RPBE//rev-vdW-DF2 predicts that the reaction Si2H6* → 2 SiH3* on Si-terminated C54-TiSi2(111) precovered with 8.8 Br per nm² (1.36 nm² cell) (remark: not checked against measurements; the surface itself rearranges; an adsorbed state may be short-lived; the layer has a lower arrangement that the search missed; may include a further rebuilding of the surface; the layer is metastable) has a reaction energy at infinite separation of the adsorbed species of 2.23 eV.
optB88-vdW//rev-vdW-DF2 predicts that Ru(0001): SiHOC(CH3)(CHC(CH3)(O))* -> SiOC(CH3)(CHC(CH3)(O))* + H* (remark: not checked against measurements) has a reaction energy at infinite separation of the adsorbed species of -0.09 eV.
r²SCAN+rVV10 gives the reaction Ru(PhEt)(Et-chd) → C16H21Ru* + H* (by C-H scission; Ru(PhEt)(Et-chd) = (1-ethyl-1,4-cyclohexadiene)(ethylbenzene)ruthenium) on clean Mo(110) surface (1.12 nm² cell) (remark: not checked against measurements) a reaction energy from the separated reactants to the adsorbed products of -4.95 eV.
ωB97M-V//r²SCAN+rVV10 predicts that the ligand transfer F* + Hhfac → hfac* + HF, which hands hfac to a top In atom (originally bonded to 3 O and 3 F) on fluorinated bixbyite In2O3(111), F areal density 3.4 × 10¹⁴ cm⁻² (1.78 nm² cell) (remark: not checked against measurements; the ligand ends on another atom) has an energy change of reaction, separated reactants to products after desorption of -0.49 eV.
rev-vdW-DF2 predicts that the decomposition of surface-bound HCN to surface-bound CH and N on Ir(111) with 3.9 coadsorbed C atoms per nm² (1.03 nm² cell) (remark: not checked against measurements; the search may have missed a lower arrangement of the layer) has a reaction energy at infinite separation of the adsorbed species of -0.24 eV.
HSE06-D3(BJ)//r²SCAN+rVV10 predicts that the reaction O-H* + SiHCl3 → O-SiHCl2* + HCl on SiOCH model surface of methylated a-SiO2 (2.8 Si-CH3/nm², 1.4 OH/nm²) (1.45 nm² cell) (remark: not checked against measurements; one patch of a glass that a learned potential made; the slab may have a lower form) has a reaction energy from the separated reactants to the adsorbed products of -0.78 eV, a ΔEr for non-interacting reactants going to non-interacting products of -0.52 eV and a gaseous product desorption energy of 0.26 eV.
rev-vdW-DF2 gives the reaction Mo(N(CH3)2)2N* → Mo(N(CH3)2)N* + N(CH3)2* on Mo/N-terminated β-Mo2N(001) (remark: this method puts whole depositions too far uphill) a reaction energy at infinite separation of the adsorbed species of 0.68 eV.
RPBE//rev-vdW-DF2 gives the reaction CH3CH(CH3)NC(CH3)(O)NCH(CH3)CH3* + O* → CH3CH(CH3)NC(CH3)(O)NC(CH3)CH3* + OH* on Co(0001) (remark: not checked against measurements) a reaction energy at infinite separation of the adsorbed species of -0.27 eV.
HSE06-D3(BJ)//r²SCAN+rVV10 with a CCSD(T) cluster correction predicts that the etch step (*Si)2(*SiCl)Si• + COF2(g) → (*Si)2(*SiCl)SiF + COF(g) (the dangling bond taking F from COF2) on Si(100)-(2×1), with one Cl on each dimer atom (1.18 nm² cell) (remark: not checked against measurements) has a ΣE(isolated products) − ΣE(isolated reactants) of -0.52 eV, a relative energy of the adsorbed product state (separated reactants = 0) of -0.67 eV and an E_des of the gaseous product of 0.15 eV.
r²SCAN+rVV10//rev-vdW-DF2 predicts that the reaction WBr5* + Al* → WBr4* + AlBr* on the W(110) surface (remark: this method puts whole depositions too far uphill) has a reaction energy at infinite separation of the adsorbed species of -0.84 eV.
optB88-vdW//rev-vdW-DF2 predicts that the reaction AlClF2* → AlF2* + Cl* on Al/Co-terminated CoAl(110) (remark: this method puts whole depositions too far uphill) has a reaction energy at infinite separation of the adsorbed species of -0.16 eV.
r²SCAN+rVV10 gives the reaction H* + H* → H2(g) (recombinative desorption) at the two atoms of one dimer (Si-H and Ge-H) on otherwise clean Si0.5Ge0.5(001)-(2×1) coherently strained to Si (−2.0% strain) (2.36 nm² cell) (remark: not checked against measurements; one random arrangement of the alloy; other bonds change too; the reference surface relaxed to a lower form; the surface rearranged as it relaxed) a ΔE_rxn (separated products) of 1.67 eV, a reaction energy, final state = products on the surface before desorption of 1.60 eV and a ΔE_des of the gaseous product of 0.06 eV.
optB88-vdW//r²SCAN+rVV10 gives the reaction [C4H10O3P]H* + MoCl5 → [C4H10O3P]MoCl4* + HCl at a full inhibitor layer of butylphosphonic acid (bound by BuPO3H2 + OH* → PC4H10O3* + H2O; 4.5 per nm²), less one molecule per cell, on hydroxylated monoclinic ZrO2(-111), with 4.5 bridging OH per nm² (1.33 nm² cell) (remark: not checked against measurements; a chelated product may be lower; the reference layer relaxed to a lower form; the separated products may be too high) a ΔEr for non-interacting reactants going to non-interacting products of -0.22 eV.
rev-vdW-DF2 predicts that the reaction Rh(CO)4* → Rh(CO)3* + CO* on Rh(111) (remark: this method puts whole depositions too far uphill; a ligand is bound by another atom than usual) has a reaction energy at infinite separation of the adsorbed species of -0.60 eV.
RPBE//r²SCAN+rVV10 gives the reaction Ru(chd)(CO)3 → C9H7O3Ru* + H* (by C-H scission, with the H going to the surface's N; Ru(chd)(CO)3 = tricarbonyl(1,3-cyclohexadiene)ruthenium) on clean (100) surface of TiN (1.16 nm² cell) (remark: not checked against measurements) a reaction energy from the separated reactants to the adsorbed products of 2.08 eV.
ωB97M-V//r²SCAN+rVV10 predicts that the reaction N-H* + Ru(tmm)(CO)3 → N-Ru(CO)3(tmm·H)* (Ru(tmm)(CO)3 = tricarbonyl(trimethylenemethane)ruthenium) at a full inhibitor layer of butanal (bound by butanal → C4H8O*; 0.9 per nm²) on amorphous Si3N4 with 4.3 NH2 and 4.3 NH per nm² (1.16 nm² cell) (remark: not checked against measurements; its edge-sharing tetrahedra may be unusually reactive; one patch of a glass that a learned potential made; the slab has a lower form) has a reaction energy from the separated reactants to the adsorbed products of -0.43 eV.
rev-vdW-DF2 predicts that H loss from Ti(CH3)* to give Ti(CH2)* and H* on the Si-terminated (210) facet of TiSi (axis convention b < c < a) (remark: this method puts whole depositions too far uphill) has a reaction energy at infinite separation of the adsorbed species of 0.35 eV.
optB88-vdW//rev-vdW-DF2 predicts that the reaction Al(N(CH3)2)2(Me-amd)* → Al(N(CH3)2)(Me-amd)* + N(CH3)2* on Al-terminated RuAl(100) (Me-amd: N,N'-dimethylacetamidinate) (remark: this method puts whole depositions too far uphill) has a reaction energy at infinite separation of the adsorbed species of 0.49 eV.
ωB97M-V//r²SCAN+rVV10 predicts that the reaction O-H* + Ge2H6 → O-GeH3* + GeH4 on amorphous Si2N2O with surface coverages of 1.7 nm⁻² for NH2, 3.4 nm⁻² for OH and 3.4 nm⁻² for NH (1.18 nm² cell) (remark: not checked against measurements; its edge-sharing tetrahedra may be unusually reactive; one patch of a glass that a learned potential made; the slab has a lower form) has a reaction energy from the separated reactants to the adsorbed products of -0.41 eV, a ΔEr for non-interacting reactants going to non-interacting products of -0.08 eV and a gaseous product desorption energy of 0.33 eV.
optB88-vdW//rev-vdW-DF2 predicts that the reaction vtms* → Si(CH3)2(CHCH2)* + CH3* on Al-terminated θ-CuAl2(001) (vtms: vinyltrimethylsilane, SiC5H12) (remark: not checked against measurements) has a reaction energy at infinite separation of the adsorbed species of 0.10 eV.
r²SCAN+rVV10 gives the reaction BuSH → SBu* + H* (by S-H scission; BuSH = butanethiol) on amorphous HfO2 with 6.7 OH/nm² (1.19 nm² cell) (remark: not checked against measurements; one patch of a glass that a learned potential made; the product is barely a minimum) a reaction energy from the separated reactants to the adsorbed products of -0.85 eV.
optB88-vdW//rev-vdW-DF2 gives the breakdown of the acetylacetonate complex Al(N(CH3)2)2(acac) into Al(N(CH3)2)(acac) and N(CH3)2 (all adsorbed) on the aluminum/rhodium-terminated (110) face of RhAl (acac: acetylacetonate) (remark: this method puts whole depositions too far uphill) a reaction energy at infinite separation of the adsorbed species of -0.44 eV.
RPBE//rev-vdW-DF2 gives the elementary step CH3OH* → CH2OH* + H* on the Si-terminated (011) surface of PtSi (axes b < a < c) (remark: not checked against measurements) a reaction energy at infinite separation of the adsorbed species of -0.59 eV.
rev-vdW-DF2//r²SCAN+rVV10 predicts that the reaction Mo(CO)6 → Mo(CO)5* + CO at a full inhibitor layer of bis(dimethylamino)dimethylsilane (bound by SiMe2(NMe2)2 + H* → SiC4H12N* + C2H7N; 1.8 per nm²), less one molecule per cell, on amorphous Al2O3 with 7.2 OH per nm² (1.11 nm² cell) (remark: not checked against measurements; one patch of a glass that a learned potential made; the slab has a lower form) has a reaction energy from the separated reactants to the adsorbed products of -0.15 eV and a ΔEr for non-interacting reactants going to non-interacting products of 0.06 eV.
r²SCAN+rVV10//rev-vdW-DF2 predicts that the reaction Ir(C2H4)(Cp)* → Ir(Cp)* + C2H4* on Si-terminated IrSi(011) (axes b < a < c) (remark: this method puts whole depositions too far uphill) has a reaction energy at infinite separation of the adsorbed species of -1.15 eV.